First-principles data

At the r²SCAN level, YHfSi [P4/nmm] shows an Im ε_inter at ħω = 0.5 eV of 37, an Im ε_inter at ħω = 0.75 eV of 34, an Im ε_inter at ħω = 1 eV of 26, an Im ε_inter at ħω = 1.25 eV of 15, an Im ε_inter at ħω = 1.5 eV of 15 and an Im ε_inter at ħω = 2 eV of 16.
According to r²SCAN+rVV10, Ni2SbTe2 [P63/mmc] has an Im ε_inter at ħω = 3 eV of 12 and an Im ε_inter at ħω = 5 eV of 8.9.
At the r²SCAN level, LaRhCuAl2 [P4/nmm] shows an Im ε_inter at ħω = 3 eV of 9.3 and an Im ε_inter at ħω = 5 eV of 7.1.
According to r²SCAN, RuCo2La8 [C2/m] has an Im ε_inter at ħω = 3 eV of 12 and an Im ε_inter at ħω = 5 eV of 5.5.
According to r²SCAN, AgBaGe [Imm2] has an Im ε_inter at ħω = 3 eV of 14 and an Im ε_inter at ħω = 5 eV of 4.9.
At the r²SCAN level, AlNi4Hf2Si3 [P-4m2] shows an Im ε_inter at ħω = 3 eV of 14 and an Im ε_inter at ħω = 5 eV of 9.3.
At the r²SCAN level, GaRhFeTa [F-43m] shows an Im ε_inter at ħω = 0.5 eV of 47, an Im ε_inter at ħω = 0.75 eV of 33, an Im ε_inter at ħω = 1 eV of 27, an Im ε_inter at ħω = 1.25 eV of 20, an Im ε_inter at ħω = 1.5 eV of 18 and an Im ε_inter at ħω = 2 eV of 19.
According to r²SCAN, Hf2YCa3As6 [C2/m] has an Im ε_inter at ħω = 3 eV of 5.5 and an Im ε_inter at ħω = 5 eV of 10.